Formula  Space group  Case  Theory  DOS within ~0.4 eV of EF [states/eV per atom]
intermetallic Ti2Pt9In  P4/mmm  neutral In_Pt (site 2 of 4), 24-atom supercell  OFR2  0.570